{"compound": "Mg2Si", "space_group": "Fm-3m", "system": "(311) surface, 5.7 Å film", "method": "DFT-PBEsol", "γ_surf [J/m^2]": 1.25}
{"compound": "Rb2NiBr4Cl2", "space_group": "I4/mmm, #139", "system": "(101)-oriented surface, 11.6 Å thick film", "method": "r2SCAN+rVV10", "γ_surf [J/m^2]": 0.19}
{"compound": "RuAl8", "space_group": "I4/mmm", "system": "(110) surface, 11.9 Å film", "method": "HSE12s", "remark": "doubtful: it includes the strain energy of another functional's geometry", "γ_surf [J/m^2]": 1.16}
{"compound": "CrRh2", "space_group": "Cmcm, #63", "system": "(010)-oriented surface, 13.7 Å thick film", "method": "DFT (LDA)", "γ_surf [J/m^2]": 3.42}
{"compound": "RuPS", "space_group": "P21/c", "system": "(100) surface, 5.3 Å film", "method": "DFT-PBEsol", "γ_surf [J/m^2]": 1.43}
{"compound": "Ca2LuSbO6", "space_group": "R-3, #148", "system": "(11-20)-oriented surface, 8.6 Å thick film", "method": "hybrid DFT (HSE06)", "γ_surf [J/m^2]": 1.26}
{"compound": "Fe2Ir3Zn", "space_group": "P4/mmm", "system": "(110) surface, 7.6 Å film", "method": "DFT-PBEsol", "γ_surf [J/m^2]": 2.84}
{"compound": "Pd8Cu2In", "space_group": "C2/m, #12", "system": "(100)-oriented surface, 13.2 Å thick film", "method": "PET-OMat-S (machine-learned potential)", "γ_surf [J/m^2]": 1.52}
{"compound": "CsPo", "space_group": "P63/mmc, #194", "system": "(11-20)-oriented surface, 12.4 Å thick film", "method": "DFT (r2SCAN)", "γ_surf [J/m^2]": 0.24}
{"compound": "Li2MgTiO4", "space_group": "I-4m2, #119", "system": "(100)-oriented surface, 6.0 Å thick film", "method": "r2SCAN+D3(BJ)-ATM", "γ_surf [J/m^2]": 1.14}
{"compound": "SrZn2Al2", "space_group": "I4/mmm, #139", "system": "(100)-oriented surface, 6.3 Å thick film", "method": "PET-OMAD-S (machine-learned potential)", "γ_surf [J/m^2]": 0.93}
{"compound": "Ca6PdBi2", "space_group": "P-62m", "system": "(10-10) surface, 21.7 Å film", "method": "optB88-vdW", "remark": "doubtful: it includes the strain energy of another functional's geometry", "γ_surf [J/m^2]": 0.62}